Q: What does r2SCAN+rVV10 give for C10H8MnN6O4S2 (P-1)?
A: The C–H nearest-neighbor distance is 1.08 Å, the C–N nearest-neighbor distance is 1.18 Å, the O–N nearest-neighbor distance is 1.30 Å, the C–S nearest-neighbor distance is 1.61 Å and the Mn–N nearest-neighbor distance is 2.06 Å.

Task: estimate the DFT-r2SCAN result for Cu2ZnSiS4 (Pmn21).
Answer: Si–S nearest-neighbor distance 2.14 Å, Cu–S nearest-neighbor distance 2.27 Å and Zn–S nearest-neighbor distance 2.32 Å

Task: estimate the DFT-r2SCAN result for Al17O21N3 (P1).
Answer: Al–O nearest-neighbor distance 1.74 Å and Al–N nearest-neighbor distance 1.80 Å

Task: estimate the r2SCAN+U result for BiMnO(AsO4) (P-1).
Answer: As–O nearest-neighbor distance 1.68 Å, Bi–O nearest-neighbor distance 2.11 Å and Mn–O nearest-neighbor distance 2.12 Å

Task: estimate the r2SCAN+rVV10 result for KB5O6(OH)4·2H2O (Aea2).
Answer: H–O nearest-neighbor distance 0.98 Å, B–O nearest-neighbor distance 1.36 Å and K–O nearest-neighbor distance 2.75 Å

Task: estimate the r2SCAN+rVV10 result for C10H14Cd2Cl4CuN4O8 (P-1).
Answer: Cd–O nearest-neighbor distance 2.40 Å and Cd–Cl nearest-neighbor distance 2.56 Å

Task: estimate the r2SCAN+U+rVV10 result for manganese(IV) carbonate (Mn(CO3)2) (R-3).
Answer: C–O nearest-neighbor distance 1.28 Å and Mn–O nearest-neighbor distance 1.90 Å

Task: estimate the r2SCAN+rVV10 result for Ba4Cu (Cmce).
Answer: Ba–Cu nearest-neighbor distance 3.22 Å

Task: estimate the DFT-r2SCAN result for Ca4ZrN4 (P-1).
Answer: Zr–N nearest-neighbor distance 2.06 Å and Ca–N nearest-neighbor distance 2.37 Å

Q: What does r2SCAN+rVV10 give for europium oxybromide (EuOBr) (P4/nmm)?
A: The Eu–O nearest-neighbor distance is 2.29 Å and the Eu–Br nearest-neighbor distance is 3.18 Å.

Task: estimate the DFT-r2SCAN result for L21 YPd2In.
Answer: Pd–In nearest-neighbor distance 2.92 Å and Y–Pd nearest-neighbor distance 2.92 Å

Q: What does DFT-r2SCAN give for Sc3Se2S (Immm)?
A: The Sc–S nearest-neighbor distance is 2.53 Å and the Sc–Se nearest-neighbor distance is 2.69 Å.

Task: estimate the DFT-r2SCAN result for ZrCr5P3 (P2_1/m).
Answer: Cr–P nearest-neighbor distance 2.29 Å and Zr–P nearest-neighbor distance 2.77 Å

Task: estimate the DFT-r2SCAN result for arsenopyrite-type RuSbTe (P21/c).
Answer: Ru–Te nearest-neighbor distance 2.60 Å and Ru–Sb nearest-neighbor distance 2.68 Å

Task: estimate the DFT-r2SCAN result for Pd3Si (Pnma).
Answer: Pd–Si nearest-neighbor distance 2.36 Å

Q: What does DFT-r2SCAN give for TiNiGe (Pnma)?
A: The Ni–Ge nearest-neighbor distance is 2.35 Å and the Ti–Ge nearest-neighbor distance is 2.60 Å.